Task: estimate the rev-vdW-DF2 result for O2 on an otherwise clean Pt(111) surface (undissociated, 0.94 molecules/nm²).
Answer: shortest bond from adsorbate O to surface Pt 2.01 Å